Simulation summary

Crystal	Symmetry	System	Method	Surface energy [J/m²]
Ir2NiSi6 (100)	Immm, #71	7.8 Å thick film	DFT-LDA	1.7
wolframite nickel(II) tungstate (001)	-	7.4 Å thick film	SevenNet-l3i5 (machine-learned potential)	1.2